{"formula": "a-InGaZnO (In:Ga:Zn = 2:1:2)", "case": "Zn atom (bonded to 4 O; 2.49 Å from the defect) at an O vacancy holding two H (charge 0; as two H on metals; the missing O was bonded to 3 In and 1 Ga; nearest metals Ga at 1.9 Å, In at 2.3 Å, In at 2.6 Å, In at 2.6 Å and Ga at 3.3 Å)", "xc": "r2SCAN meta-GGA", "remark": "not checked against measurements; a learned potential made the glass; with the core hole its sign may differ", "initial-state Zn 1s binding energy relative to the average for zinc in the defect-free film [eV]": 0.17, "initial-state Zn 1s core-level binding energy shift relative to the same atom in the defect-free structure [eV]": 0.06}
{"formula": "fluorinated monoclinic HfO2(-111), with 18.3 F per nm²", "case": "reaction Hf(py)* + pyridine(g) → Hf(py)2* (py = pyridine) at a top Hf atom (originally bonded to already come out onto the surface, 6.3 Å from its site, and has 6 F), in a rebuilt form of the surface, 1.31 nm² cell", "xc": "rev-vdW-DF2//r2SCAN+rVV10", "remark": "not checked against measurements; crowded by its periodic images; the surface has many rebuilt forms, and lower ones may exist; the surface is metastable, as it has a lower form", "reaction energy of the ligand uptake step [eV]": -1.67}
{"formula": "diamond-cubic germanium", "case": "H-O pair (H_i–O_i), at the measured lattice, charge +1, atom: O with 1 H at 0.98 Å and 2 Ge at 1.91 Å, part of the defect", "xc": "r2SCAN meta-GGA", "O Bader charge q (ground state) [e]": -1.27}
{"formula": "monoanion [TeOF5]⁻ in water solution", "case": "octahedrally coordinated, singlet spin state", "xc": "B3LYP-D4/C-PCM with 12 explicit outer waters", "mean distance from tellurium to the coordinated fluorine atoms [Å]": 1.925, "average Te–O(oxo) bond length [Å]": 1.829, "H-bond count with outer waters (solute as donor)": 0.00, "nHB accepted from outer-shell waters": 3}
{"formula": "4H-silicon carbide", "case": "B-C pair (B_C–C_i), 4H polytype, charge 0, spin 1/2, on the quasi-cubic site of C, about Cs symmetry, nucleus: B with 1 C at 1.39 Å and 2 Si at 1.87 to 1.90 Å, part of the defect, 1.39 Å from the atom with the most spin", "xc": "HSE06 hybrid DFT", "remark": "this charge is never the stable one", "¹¹B quadrupolar coupling constant CQ [MHz]": 5.45, "η": 0.32, "net unpaired spin inside the atomic Voronoi polyhedron [electrons]": 0.073, "Ns↑ − Ns↓ in the atom's PAW sphere [electrons]": -0.002, "Np↑ − Np↓ in the atom's PAW sphere [electrons]": 0.038}
{"formula": "interstitial oxygen in low-density amorphous InGaZnO4 (4.75 g/cm³)", "case": "at a site where it rests at charge 0 as a peroxide ion, with O bonded to Ga at 1.86 Å, and O bonded to Zn at 1.97 Å, In at 2.14 Å, Fermi level at the conduction band minimum, against ½O2", "xc": "HISS", "remark": "a learned potential made the glass; not checked against measurements, and a related check on crystals missed; a single hole may be bound too weakly; one site in one model", "ΔEf (charge -1) [eV]": 0.04}
{"formula": "gas-phase dissociation n-C4H10 → nPr + CH3", "case": "parent molecule: butane", "xc": "ωB97M-V//ωB97X-D3(BJ)", "remark": "not checked against measurements", "bond dissociation energy (BDE) at 0 K [eV]": 3.77}
{"formula": "the gas-phase dissociative ionization e⁻ + Si(vinyl)Cl3 → SiCl3⁺ + C2H3 + 2 e⁻", "xc": "PBE0-D3(BJ)//ωB97X-D3(BJ)", "remark": "not checked against measurements", "thermodynamic threshold (T = 0 K) [eV]": 12.08}